ZnO, Cu-In pair (Cu_Zn–In_Zn), charge +1, spin 1/2, about C1 symmetry, nucleus: Zn with 4 O at 1.94 to 2.00 Å, 3.34 Å from the atom with the most spin / PBEsol on HSE06 geometries (remark: the isotropic part lacks core polarization) / isotropic ⁶⁷Zn hyperfine coupling a -3.29 MHz / axial ⁶⁷Zn hyperfine coupling b (A∥ = a + 2b) 0.37 MHz
AlN, Ca-Zn pair (Ca_Al–Zn_Al), charge 0, spin 1, about C1 symmetry, nucleus: Zn with 4 N at 1.98 to 2.04 Å, part of the defect, 3.96 Å from the atom with the most spin / r2SCAN on HSE06 geometries (remark: the isotropic part lacks core polarization) / isotropic ⁶⁷Zn hyperfine coupling a -15.2 MHz / axial ⁶⁷Zn hyperfine coupling b (A∥ = a + 2b) 2.39 MHz